free-standing (001) slab of antipolar orthorhombic (Pbca) ZrO₂ with 6 cation layers, indexed with a = 10.1 Å, b = 5.3 Å, c = 5.1 Å, no adsorbates, Al-doped in the second cation layer, 2 Al on Zr sites and 1 O vacancy per 53 Å² cell by one-shot HSE06 on r²SCAN+rVV10 orbitals and geometries (remark: not checked against measurements; includes a lasting rearrangement of the host; the k-mesh can miss a band edge) → IP (surface near the dopants) 8.79 eV, far-side ionization potential (IP) 7.70 eV, electron affinity (EA) at the face closest to the dopants 3.75 eV, surface electron affinity on the side of the slab furthest from the dopant atoms 2.66 eV, calculated bandgap (counting any surface states) 5.04 eV
a free-standing (110) film of 6 cation layers cut from rutile (P42/mnm) TiO2, 2×1 cell, bare, doped with 1 Ce for Ti per 38 Å² cell, dopants in the middle layers by one-shot HSE06 on r²SCAN+rVV10 orbitals and geometries (remark: not checked against measurements; the k-mesh can miss a band edge) → ionization energy (IE) on the side with the higher vacuum energy 8.46 eV, ionization energy of the surface with the lower vacuum level 8.03 eV
Pca2_1 ZrO₂ (001) slab in vacuum (6 cation layers), polar c axis, 1 × 2 in-plane cell, 2 OH⁻/H⁺ pairs (OH⁻ added to the positive face, H⁺ to the negative face), Nb_Zr and N_O co-doping at 1 and 1 per 53 Å² cell, dopants in the middle layers by r²SCAN+rVV10 (remark: not checked against measurements; sensitive to the arrangement of H; the k-mesh can miss a band edge) → ionisation energy E_I on the P+ side 6.44 eV, VBM depth below the vacuum level of the negative polar face 5.54 eV, electron affinity of the positive polar surface 2.96 eV, E_vac − E_CBM at the negative polar face 2.06 eV, calculated bandgap (counting any surface states) 3.48 eV
a free-standing (101) film of 6 cation layers cut from tetragonal (P42/nmc) Hf0.5Zr0.5O2, indexed on a 3.6 × 3.6 × 5.2 Å cell, Hf and Zr in alternate planes, bare, doped with 1 Mg for Hf and 1 O vacancy per 45 Å² cell, dopants in the outermost cation layer by r²SCAN+rVV10 (remark: not checked against measurements; the doped film is only metastable; the k-mesh can miss a band edge) → IP (surface near the dopants) 6.50 eV, far-side ionization potential (IP) 6.72 eV, electron affinity (EA) at the face closest to the dopants 2.55 eV, surface electron affinity on the side of the slab furthest from the dopant atoms 2.77 eV, calculated bandgap (counting any surface states) 3.95 eV
slab model of the monoclinic Hf₀.₅Zr₀.₅O₂ (010) surface (P21/c, free-standing, 6 cation layers), clean slab, biaxial strain ε = +3%, Hf planes alternating with Zr planes by one-shot HSE06 on r²SCAN+rVV10 orbitals and geometries (remark: this method missed its lab check; the k-mesh can miss a band edge) → ionization energy from the bulk VBM averaged over both surfaces 8.89 eV
Pca2_1 ZrO₂ (101) slab in vacuum (8 cation layers), polar along c, each face carrying 3 NH₃ per 37 Å² surface cell by one-shot HSE06 on r²SCAN+rVV10 orbitals and geometries (remark: not checked against measurements; it may have no barrier to the lower form; sensitive to the arrangement of H; only metastable; the k-mesh can miss a band edge) → VBM depth below the vacuum level of the negative polar face 5.17 eV, E_vac − E_CBM at the negative polar face 1.90 eV
a free-standing (101) film of 3 cation layers cut from monoclinic (P21/c) HfO2, bare by r²SCAN+rVV10 (remark: not checked against measurements; the film left that phase as it relaxed, and what it became depends on the search; the k-mesh can miss a band edge) → average ionization potential of the two surfaces 9.07 eV, calculated bandgap (counting any surface states) 5.51 eV
unsupported 6-cation-layer slab model of the rutile (P42/mnm) GeO₂ (110) surface, p(2×1), clean surfaces, 2 substitutional La at Ge sites with 1 O vacancy per 36 Å² cell, dopants in the middle of the film by r²SCAN+rVV10 (remark: not checked against measurements; the k-mesh can miss a band edge) → ionization energy (IE) on the side with the higher vacuum energy 8.20 eV, ionization energy of the surface with the lower vacuum level 6.44 eV, E_EA on the high-vacuum-level side of the film 7.60 eV, electron affinity (EA) on the lower-vacuum-level side 5.84 eV, calculated bandgap (counting any surface states) 0.60 eV